Computed values

crystal & symmetry & system & functional & remark & result \\
\hline
BGa2P3 & P3m1 & ε_biax = -2.25% in the (0001) plane & r2SCAN & - & strain-induced change in total energy 13.15 meV per atom; average in-plane stress (tensile positive) -5.566 GPa \\
AsK4Na2Sb & P-6m2 & - & HSE06 & without LO-TO splitting & maximum zone-center phonon frequency (no LO-TO splitting) 169 cm-1 \\
F6InSb & R-3 & - & r2SCAN & - & calculated minimum direct energy gap 3.985 eV \\
Mg3BN3 (magnesium boronitride) & P4/mmm & - & HSE06 & - & calculated minimum direct energy gap 1.450 eV \\
GaO2ScSe & P4mm & - & r2SCAN & - & mean atomic volume 15 A^3/atom \\
Li2SnO3 & Cmmm & - & rigid-ion Morse (force field) & - & mean atomic volume 10 A^3/atom \\
CaGeIr2Si & I4mm & - & LAK & - & mean atomic volume 18 A^3/atom \\
CaInLiSc & F-43m & - & optB86b-vdW & - & lowest zone-center optical phonon frequency (negative if imaginary) 130.8 cm-1 \\
Sb2SSeTe & P21/m & +3% biaxial strain in the (010) plane, other dimensions held & HSE06+D3(BJ) & - & calculated minimum direct energy gap 0.658 eV; strain-induced change in total energy 8.962 meV per atom; average in-plane stress (tensile positive) 1.463 GPa \\
HfSnSSe3 & P3m1 & - & rev-vdW-DF2 & - & effective mass of electrons 0.39 m_e \\
NbNiCu2 & P4mm & - & PBEsol & - & enthalpy of formation 0.0 eV atom⁻¹ \\
CHfNZr & Pmm2 & - & HSE06 & without LO-TO splitting & maximum zone-center phonon frequency (no LO-TO splitting) 694 cm-1 \\